Compound, Symmetry, System, Theory, Result
BiIn2Te, P4/mmm, temperature: 300, "self-consistent phonons (a learned potential corrected by r²SCAN, on DFT's structure as the potential relaxed it when warm)", "SCPH lowest static phonon frequency of the superlattice at 300 K with an interatomic potential corrected to the r2SCAN level 20 1/cm; static ω of the softest cell-doubling phonon (T = 300 K, SCPH, r²SCAN-corrected ML potential) 20 1/cm; static ω(Γ) of the lowest optical branch at T = 300 K (SCPH, ML potential corrected to r2SCAN) 22 1/cm; lattice anharmonicity σ for thermal plus zero-point displacements at 300 K by SCPH with an r2SCAN-corrected machine-learning force field 0.38; SCPH volume V at T = 300 K with an interatomic potential corrected to the r2SCAN level 31.02 Å³ per atom; vibrational contribution to the free energy at 300 K by SCPH with an interatomic potential corrected to the r2SCAN level -85.6 meV/atom"
GaHgGeSi4As3, P1, temperature: 300, "self-consistent phonons (a learned potential corrected by r²SCAN+rVV10, on DFT's structure as the potential relaxed it when warm)", "SCPH lowest static phonon frequency of the superlattice at 300 K with an interatomic potential corrected to the r2SCAN level 36 1/cm; static ω of the softest cell-doubling phonon (T = 300 K, SCPH, r²SCAN-corrected ML potential) 39 1/cm; static ω(Γ) of the lowest optical branch at T = 300 K (SCPH, ML potential corrected to r2SCAN) 57 1/cm; lowest optical phonon frequency at q = 0 in the static limit, if the mode is polar, at 300 K from SCPH with a machine-learned potential corrected to r2SCAN 57 1/cm; anharmonicity score σ^A at 300 K from SCPH using an r2SCAN+rVV10-corrected MLIP 0.19; SCPH volume V at T = 300 K with an interatomic potential corrected to the r2SCAN level 22.38 Å³ per atom"
Mo4Ta2C3N3, Imm2, temperature: 300, "self-consistent phonons (a learned potential corrected by r²SCAN, on DFT's structure as the potential relaxed it when warm)", "SCPH lowest static phonon frequency of the superlattice at 300 K with an interatomic potential corrected to the r2SCAN level 88 1/cm; static ω of the softest cell-doubling phonon (T = 300 K, SCPH, r²SCAN-corrected ML potential) 88 1/cm; static ω(Γ) of the lowest optical branch at T = 300 K (SCPH, ML potential corrected to r2SCAN) 153 1/cm; lattice anharmonicity σ for thermal plus zero-point displacements at 300 K by SCPH with an r2SCAN-corrected machine-learning force field 0.12; SCPH volume V at T = 300 K with an interatomic potential corrected to the r2SCAN level 10.51 Å³ per atom; vibrational contribution to the free energy at 300 K by SCPH with an interatomic potential corrected to the r2SCAN level 58.8 meV/atom"